Q: What does hybrid DFT (HSE06) give for Mg6Ge2Si in Immm?
A: The calculated least direct gap is 0.79 eV and the calculated band gap with spin-orbit coupling is 0.47 eV.

Task: estimate the hybrid DFT (HSE06) result for CsLiCl2 in P4/nmm.
Answer: calculated least direct gap 6.71 eV and calculated band gap with spin-orbit coupling 6.48 eV